Simulation summary

formula, case, functional, remark, result
O vacancy capturing one H in amorphous In-W-O (In:W = 5:1), mean of the values at the individual sites, HSE06 (relaxed in HSE06), a learned potential made the glass; not checked against measurements; only 6 of 12 sites gave a value, "reaction energy per H atom for vacancy filling by H2 gas (negative if favourable), vacancy charge +2 empty and +1 filled, EF at the conduction band minimum -0.60 eV"
O vacancy capturing one H in amorphous In-Hf-O (In:Hf = 5:1), average over 4 sites with 4 In around the site, HSE06, a learned potential made the glass; not checked against measurements, "reaction energy per H atom for vacancy filling by H2 gas (negative if favourable), vacancy charge 0 empty and +1 filled, EF at the conduction band minimum -0.14 eV"
O vacancy capturing one H in amorphous In-Si-O (In:Si = 14:1), mean of the values at the individual sites, HSE06 (relaxed in HSE06), a learned potential made the glass; not checked against measurements, "reaction energy per H atom for vacancy filling by H2 gas (negative if favourable), vacancy charge +2 empty and +1 filled, EF at the conduction band minimum 0.13 eV"
an O vacancy holding one H in amorphous In-Ti oxide (In:Ti = 5:1), mean over sites, HSE06 (relaxed in HSE06), a learned potential made the glass; not checked against measurements, "reaction energy per H atom for vacancy filling by H2 gas (negative if favourable), vacancy charge 0 empty and +1 filled, EF at the conduction band minimum -0.38 eV"
an O vacancy holding one H in amorphous In-La oxide (In:La = 5:1), mean over sites, DD-PBE0, a learned potential made the glass; not checked against measurements, "reaction energy per H atom for vacancy filling by H2 gas (negative if favourable), vacancy charge 0 empty and +1 filled, EF at the conduction band minimum 0.03 eV; reaction energy per H atom for vacancy filling by H2 gas (negative if favourable), vacancy charge +2 empty and +1 filled, EF at the conduction band minimum -0.50 eV"